CsRbO2 [Imm2], (100) surface, 8.4 Å film by PBE+D4 (remark: doubtful: it includes the strain energy of another functional's geometry) → specific surface energy 0.40 J/m^2
GaAl2Sb3 [P3m1, No. 156], (11-20) slab, 10.9 Å film by PET-OMat-S (machine-learned potential) → specific surface energy 0.51 J/m^2
In2GaTe3 [Immm, No. 71], (100) slab, 8.7 Å film by PW91 (remark: doubtful: it includes the strain energy of another functional's geometry) → specific surface energy 0.28 J/m^2
AgCuAu2Sn2 [Immm], (100) surface, 4.1 Å film by PET-MAD-S 1.6 (machine-learned potential) → specific surface energy 0.70 J/m^2
quartz (SiO2) [P3121, No. 152], (0001) slab, 7.3 Å film by DFT-PBE → specific surface energy 2.22 J/m^2; vs observed: SiO2 (quartz, P3121): mean surface energy 0.78 J/m² (powder)
In2GaAl2As5 [R3m], (11-20) surface, 8.3 Å film by vdW-DF-cx (remark: doubtful: it includes the strain energy of another functional's geometry) → specific surface energy 0.72 J/m^2
Ga2AlSb3 [P3m1], (11-20) surface, 4.4 Å film by DFT-PBE → specific surface energy 0.39 J/m^2
rocksalt ZrC, (001) slab, 4.7 Å film by DFT-PBEsol → specific surface energy 1.89 J/m^2; vs observed: ZrC (Fm-3m): mean surface energy 0.9 J/m²
Hf2TaC3 [P-3m1], (10-10) surface, 11.1 Å film by DFT-PBEsol → specific surface energy 3.94 J/m^2
Al3PAs2 [P3m1, No. 156], (11-20) slab, 8.0 Å film by r2SCAN+D3(BJ) (remark: doubtful: it includes the strain energy of another functional's geometry) → specific surface energy 1.03 J/m^2
ZrN [P63/mmc, No. 194], (10-10) slab, 8.2 Å film by DFT-PBEsol → specific surface energy 1.75 J/m^2
rhombohedral YOF [R-3m], (0001) surface, 6.3 Å film by DFT (LDA) (remark: doubtful: it includes the strain energy of another functional's geometry) → specific surface energy 1.27 J/m^2
BeGeAs2 [R3m, No. 160], (11-20) slab, 3.8 Å film by SevenNet-l3i5 (machine-learned potential) → specific surface energy 0.55 J/m^2
PdNi4 [R-3m, No. 166], (10-11) slab, 6.7 Å film by MACE-MPA-0 (machine-learned potential) → specific surface energy 2.20 J/m^2
ZnSe, (110) slab, 17.9 Å film by MS2 (remark: doubtful: it includes the strain energy of another functional's geometry) → specific surface energy 0.39 J/m^2; vs observed: surface energy 0.6 J/m² ((110) face, fracture energy, fracture experiments)
CdZnSSe [P3m1, No. 156], (11-20) slab, 6.1 Å film by DFT-PBE → specific surface energy 0.23 J/m^2
Ga3P2As [P3m1, No. 156], (11-20) slab, 5.8 Å film by DFT-PBEsol → specific surface energy 0.84 J/m^2
CaPd2As2 [I4/mmm], (100) surface, 4.3 Å film by vdW-DF (remark: doubtful: it includes the strain energy of another functional's geometry) → specific surface energy 0.69 J/m^2
zinc-blende CdS [F-43m], (110) surface, 12.6 Å film by rSCAN (remark: doubtful: it includes the strain energy of another functional's geometry) → specific surface energy 0.45 J/m^2
Y2OTe2 [P-6m2, No. 187], (11-20) slab, 4.0 Å film by SevenNet-0 (machine-learned potential) → specific surface energy 0.49 J/m^2
PtPdF8 [C2, No. 5], (100) slab, 13.5 Å film by PET-MAD-S 1.6 (machine-learned potential) → specific surface energy 0.61 J/m^2
Ti2TaWN2 [P4mm, No. 99], (110) slab, 6.5 Å film by PET-MAD-S 1.6 (machine-learned potential) → specific surface energy 1.86 J/m^2
CoCuSi2 [Pmn21, No. 31], (100) slab, 5.1 Å film by DFT (LDA) (remark: doubtful: it includes the strain energy of another functional's geometry) → specific surface energy 1.93 J/m^2
Pt2Al3 [P-3m1, No. 164], (10-10) slab, 3.6 Å film by r2SCAN+D3(BJ)-ATM → specific surface energy 2.28 J/m^2
YAlO3 [R-3c, No. 167], (11-20) slab, 5.3 Å film by DFT-r2SCAN → specific surface energy 1.41 J/m^2
MgZn2O3 [C2], (100) surface, 14.5 Å film by rigid-ion Morse (force field) → specific surface energy 1.29 J/m^2
TiTaCN [R3m], (11-20) surface, 4.6 Å film by PET-MAD-S 1.6 (machine-learned potential) → specific surface energy 3.51 J/m^2
Fe2C [Pnnm], (001) surface, 7.0 Å film by DFT-PBE (remark: doubtful: it includes the strain energy of another functional's geometry) → specific surface energy 2.66 J/m^2
PtCu2 [I4/mmm], (001) surface, 14.7 Å film by MEAM (force field) → specific surface energy 1.18 J/m^2
Li2AgAl [F-43m], (110) surface, 11.0 Å film by DFT-PBEsol → specific surface energy 0.98 J/m^2
GaAl2PAs2 [Imm2, No. 44], (010) slab, 6.0 Å film by DFT-PBE → specific surface energy 0.79 J/m^2
MgGeO2 [Pnma, No. 62], (001) slab, 10.1 Å film by DFT-r2SCAN → specific surface energy 0.52 J/m^2